Task: estimate the r2SCAN+SOC result for the neutral Y_Ba defect in tetragonal Ba₂YAg₃Bi₄ [P-4m2] (30 atoms per supercell, pure elements as reference) (remark: doubtful: it includes the strain energy of another functional's geometry).
Answer: E_f 1.86 eV

Q: What does r2SCAN+rVV10 give for the (1 1 0) tetragonal V₄MnAl surface [P4/mmm] (t_film = 8.4 Å)?
A: The surface energy per unit area is 2.74 J m-2.

Task: estimate the HSE06 result for the (110) surface of MoGeSi [P4/mmm] (6.9 Å film) (remark: doubtful: it includes the strain energy of another functional's geometry).
Answer: surface energy per unit area 2.25 J m-2

Task: estimate the r2SCAN result for tetragonal Zr₄VIrGa₂ [I4/mmm].
Answer: heat of formation -0.50 eV/atom

Task: estimate the HSE12s result for the (0 0 1) orthorhombic MnPt₃Cu surface [Cmcm] (t_film = 7.7 Å) (remark: not the ground state).
Answer: WF 4.81 eV

Task: estimate the HSE06 result for orthorhombic YLu₂TaO₇ [Cmcm].
Answer: theoretical largest Eg near the Fermi energy 5.098 eV and theoretical HOMO-LUMO gap 5.098 eV

Task: estimate the r2SCAN result for orthorhombic Sc₂TaNbO₈ [Immm].
Answer: V/N 11.9 Å3/atom

Q: What does r2SCAN+rVV10 give for the (0 0 1) tetragonal ScTiSi surface [P4/nmm] (t_film = 21.5 Å) (remark: doubtful: it includes the strain energy of another functional's geometry)?
A: The surface energy per unit area is 1.22 J m-2.